Simulation summary

r2SCAN+rVV10 gives the 180° domain wall on (010) in polar orthorhombic (Pca21) Hf0.875Ti0.125O2 (with the tetragonal pattern kept and the polar layers in register, one random arrangement of 216 sites) a mean Hf bond length inside a domain of 2.140 Å, a mean Ti bond length inside a domain of 2.074 Å, a d_mean(Hf) at the domain wall of 2.135 Å and a d_mean(Ti) at the domain wall of 1.993 Å.
r2SCAN+rVV10 gives anatase-structured TiO2–HfO2 ordered as a (001) superlattice (1 and 1 cation planes in turn, stress-free, space group C2) (remark: not checked against measurements) an average Hf bond length of 2.053 Å, a d_min of Hf bonds of 2.023 Å, an ECN of Hf of 5.9, a maximum deviation of hafnium from its ideal crystallographic position of 0.02 Å, an average Ti bond length of 1.957 Å and a d_min of Ti bonds of 1.883 Å.
r2SCAN+rVV10 predicts that the 180-degree domain wall lying in (010) in ferroelectric Pca21 HfO2 (with the tetragonal pattern reversed and the polar layers shifted by half a cell, at -3% biaxial strain across the polar axis) has a mean Hf bond length inside a domain of 2.117 Å, a d_mean(Hf) at the domain wall of 2.120 Å and a mean hafnium bond length at the transition state of the moving domain wall of 2.149 Å.
r2SCAN+rVV10 gives baddeleyite-type TiO2 with 5 Hf for Ti in 8 formula units (one quasi-random cell, stress-free, space group P1) (remark: not checked against measurements; the baddeleyite-type cell's phonons weren't tested) an average Hf bond length of 2.108 Å, an ECN of Hf of 6.7, an average Ti bond length of 2.013 Å and an ECN of Ti of 6.1.
r2SCAN+rVV10 predicts that the (011) boundary between two Pca21 Zr0.75Hf0.25O2 domains whose polarizations differ by 90° and meet head to tail (a twin that exchanges b and c, by the operation (-a,c,b), cations ordered with one Hf in each 12-atom cell) has a mean Hf bond length inside a domain of 2.145 Å, a mean Zr bond length inside a domain of 2.160 Å, a d_mean(Zr) at the domain wall of 2.181 Å, a d_mean(Hf) at the domain wall of 2.140 Å, a mean hafnium bond length at the transition state of the moving domain wall of 2.192 Å and a mean zirconium bond length at the transition state of the moving domain wall of 2.183 Å.